First-principles data

Within r2SCAN on r2SCAN+rVV10 geometries, a Pca2_1 HfO2 (001) slab in vacuum (6 cation layers) (c polar, 52 Å² 1×2 cell, 2 × (OH⁻ on the P+ surface, H⁺ on the P− surface), 2 Dy replacing Hf in the outermost cation layer at P+, 1 oxygen vacancy per cell) (remark: the same calculation in r2SCAN+rVV10 missed its lab check; includes a lasting rearrangement of the host; the doped film is only metastable with the dopants in the middle) is found to have a segregation energy from the film's middle (negative if favorable) of -0.153 eV per Dy.